Simulation summary

- ordered In$_{0.75}$Ga$_{0.25}$Sb (P-4m2): r²SCAN lattice parameter along the a axis 4.569 Å, c-axis length 12.89 Å
- Hf$_{2}$ZrV$_{2}$Se$_{10}$ (C2/m), phosphorus on the selenium site (next to 2 Hf and 1 V), 10% P doping: r2SCAN+D3(BJ) lattice parameter along the a axis 13.65 Å, cell parameter along the b axis 3.607 Å, c-axis length 13.87 Å, average nearest-neighbor distance at the 3-coordinate dopant site 2.467 Å, relative change in volume per atom -2.411 %
- SrPb2I6 (C2/m): rVV10 lattice parameter along the a axis 8.076 Å, cell parameter along the b axis 4.664 Å, c-axis length 20.95 Å, crystallographic density D$_{x}$ 5.361 g/cm³, mean NN distance 3.286 Å, average distance d$_{avg}$ from I to the 3 nearest atoms 3.286 Å
- PNO (P3$_{2}$), arsenic on the phosphorus site, on 1 of 18 sublattice sites: HSE lattice parameter along the a axis 4.751 Å, c-axis length 5.249 Å, average nearest-neighbor distance at the 4-coordinate dopant site 1.708 Å, relative change in volume per atom 0.893 %
- Fe6CoNi5 (P4/mmm), Pt substituting for Co, 1 in 4: GGA-PBEsol lattice parameter along the a axis 3.515 Å, c-axis length 10.58 Å, average nearest-neighbor distance at the 12-coordinate dopant site 2.538 Å, relative change in volume per atom 1.238 %
- Nb$_{3}$WSeTe$_{7}$ (Cm), antimony on the niobium site (site 2 of 3), on 1 of 9 sublattice sites: rVV10 lattice parameter along the a axis 6.412 Å, cell parameter along the b axis 3.705 Å, c-axis length 27.89 Å, average nearest-neighbor distance at the 6-coordinate dopant site 3.053 Å, relative change in volume per atom 2.385 %
- ordered Cs$_{1.5}$Li$_{1.5}$As (R-3m): GGA-PBEsol lattice parameter along the a axis 6.415 Å, c-axis length 22.23 Å
- 3R-InSe, zinc on the selenium site (site 2 of 2), on 1 of 14 sublattice sites: r2SCAN+D3(BJ) lattice parameter along the a axis 3.997 Å, c-axis length 24.81 Å, average nearest-neighbor distance at the 3-coordinate dopant site 2.798 Å, relative change in volume per atom -3.513 %
- In5GaP5As (Cm), S substituting for P (site 5 of 5), 1 in 15: r²SCAN lattice parameter along the a axis 15.32 Å, cell parameter along the b axis 4.184 Å, c-axis length 9.871 Å, average nearest-neighbor distance at the 4-coordinate dopant site 2.607 Å, relative change in volume per atom 0.782 %
- MgZn$_{4}$S$_{3}$Te$_{2}$ (R3m), boron on the zinc site (site 4 of 4), 25% B doping: r²SCAN lattice parameter along the a axis 4.138 Å, c-axis length 48.31 Å, average nearest-neighbor distance at the 4-coordinate dopant site 2.370 Å, relative change in volume per atom -0.663 %
- 2H-WS$_{2}$ (P6$_{3}$/mmc), aluminum on the tungsten site, 25% Al doping: r2SCAN+D3(BJ) lattice parameter along the a axis 3.191 Å, c-axis length 12.25 Å, average nearest-neighbor distance at the 6-coordinate dopant site 2.359 Å, relative change in volume per atom 0.220 %
- MoVS$_{3}$Te (P3m1), iodine on the tellurium site (next to 3 Mo), 16.7% I doping: rVV10 lattice parameter along the a axis 3.311 Å, c-axis length 25.22 Å, average nearest-neighbor distance at the 3-coordinate dopant site 2.802 Å, relative change in volume per atom -0.366 %
- ScIn$_{6}$GaN$_{8}$ (Pm): HSE lattice parameter along the a axis 6.067 Å, cell parameter along the b axis 3.490 Å, c-axis length 11.18 Å
- rutile TiO2 (P42/mnm), Li substituting for Ti, 1 in 16: r²SCAN lattice parameter along the a axis 4.607 Å, c-axis length 2.963 Å, average nearest-neighbor distance at the 6-coordinate dopant site 2.086 Å, relative change in volume per atom 0.768 %
- ordered Sc$_{0.4}$Al$_{0.6}$N (Imm2), carbon on the nitrogen site (next to 4 Al), on 1 of 25 sublattice sites: r²SCAN lattice parameter along the a axis 3.231 Å, cell parameter along the b axis 16.52 Å, c-axis length 4.498 Å, average nearest-neighbor distance at the 4-coordinate dopant site 2.012 Å, relative change in volume per atom 0.975 %
- K$_{2}$Cu$_{3}$Se$_{4}$O$_{12}$ (P-1), chlorine on the oxygen site (site 5 of 6), on 1 of 24 sublattice sites: r²SCAN lattice parameter along the a axis 5.502 Å, cell parameter along the b axis 7.451 Å, c-axis length 8.488 Å, mean separation between the doped site and its nearest neighbour (NN) 2.316 Å, relative change in volume per atom 6.080 %
- HgZnSeTe (P-4m2), Li substituting for Zn (next to 4 Se), 1 in 8: r²SCAN lattice parameter along the a axis 4.318 Å, c-axis length 12.33 Å, average nearest-neighbor distance at the 4-coordinate dopant site 2.543 Å, relative change in volume per atom -0.136 %
- HfMn4In (F-43m), Ti substituting for Hf, 1 in 4: r²SCAN (remark: doubtful) lattice parameter along the a axis 7.405 Å, average nearest-neighbor distance at the 16-coordinate dopant site 3.090 Å, relative change in volume per atom -0.411 %
- LiBa$_{2}$PtO$_{6}$ (Fm-3m), copper on the platinum site, on 1 of 4 sublattice sites: r²SCAN lattice parameter along the a axis 8.067 Å, average nearest-neighbor distance at the 6-coordinate dopant site 1.879 Å, relative change in volume per atom -0.853 %
- SnGeSb4Te8 (C2/m): r2SCAN+rVV10 lattice parameter along the a axis 27.91 Å, cell parameter along the b axis 4.301 Å, c-axis length 7.471 Å, crystallographic density D$_{x}$ 6.320 g/cm³, mean NN distance 3.008 Å, conventional unit-cell parameter β 95.29 °
- Au$_{3}$O$_{4}$ (P2$_{1}$/c): r²SCAN lattice parameter along the a axis 3.930 Å, cell parameter along the b axis 9.101 Å, c-axis length 5.696 Å, crystallographic density D$_{x}$ 11.10 g/cm³, mean NN distance 2.035 Å, conventional unit-cell parameter β 105.8 °
- MgY$_{2}$Pd$_{3}$Al$_{4}$ (P-4m2), platinum on the palladium site (8-fold site), on 1 of 12 sublattice sites: r²SCAN lattice parameter along the a axis 4.117 Å, c-axis length 11.22 Å, average nearest-neighbor distance at the 8-coordinate dopant site 2.768 Å, relative change in volume per atom -0.220 %
- α′-Ag$_{3}$In, chromium on the silver site, on 1 of 24 sublattice sites: r²SCAN lattice parameter along the a axis 4.185 Å, average nearest-neighbor distance at the 12-coordinate dopant site 2.953 Å, relative change in volume per atom 0.025 %
- Ir$_{8}$Ni (I4/mmm): r²SCAN lattice parameter along the a axis 8.106 Å, c-axis length 3.825 Å, crystallographic density D$_{x}$ 21.10 g/cm³, mean NN distance 2.698 Å, minimum interatomic distance 2.698 Å